{"compound": "tetragonal ordered BeTe0.5Se0.5", "space_group": "P-4m2, no. 115", "method": "HSE06@PBE", "theoretical band gap [eV]": 2.61}
{"compound": "S2Ti", "system": "ultrathin sheet, at the lattice parameters of ZrS2", "method": "DFT-HSE06", "theoretical band gap [eV]": 1.54}
{"compound": "Re3B", "space_group": "Cmcm", "system": "-2.25% biaxial strain in the (001) plane", "method": "DFT-r2SCAN", "theoretical band gap [eV]": 0.00, "expt.": "unstrained Re3B (Cmcm): band gap 0 eV (a metal, no gap)"}
{"compound": "orthorhombic CoFe3Ni4Pd4", "space_group": "Pmm2, no. 25", "system": "biaxially strained by +1.6% in the (001) plane", "method": "DFT-PBEsol", "theoretical band gap [eV]": 0.00}
{"compound": "CaCu5-type LaCo5", "space_group": "P6/mmm", "system": "-2% biaxial strain in the (0001) plane", "method": "DFT-PBEsol", "theoretical band gap [eV]": 0.00}
{"compound": "SiSn", "space_group": "Pmma", "system": "-1.6% biaxial strain in the (001) plane", "method": "PBE0", "theoretical band gap [eV]": 0.00}
{"compound": "α-MgO4S", "method": "WC", "theoretical band gap [eV]": 5.89}
{"compound": "GeSe", "system": "sheet", "method": "DFT-HSE06", "theoretical band gap [eV]": 1.25}